First-principles data

[HSE] trigonal LiSnMoF6 (space group P-31c, trigonal), wavelength: 193: 193 nm refractive index calculated with the HSE06 hybrid functional = 1.97, HSE06 birefringence at 193 nm = 0.121
[HSE] MgInMoF6 (space group Imma), wavelength: 193: 193 nm refractive index calculated with the HSE06 hybrid functional = 1.92, HSE06 birefringence at 193 nm = 1.152
[HSE] orthorhombic PbBi2S4 (space group Pnma, orthorhombic), wavelength: 193: 193 nm refractive index calculated with the HSE06 hybrid functional = 1.28, HSE06 birefringence at 193 nm = 0.246
[HSE] tetragonal HfZrO2S2 (space group P4mm, tetragonal), wavelength: 193: 193 nm refractive index calculated with the HSE06 hybrid functional = 2.80, HSE06 birefringence at 193 nm = 0.168